First-principles data

compound	symmetry	case	method	shortest Pd–As bond length, q = +2 [Å]	shortest Pd–As bond length, q = 0 [Å]
α-As2Te3	C2/m	interstitial Pd	r2SCAN+rVV10	2.49	2.48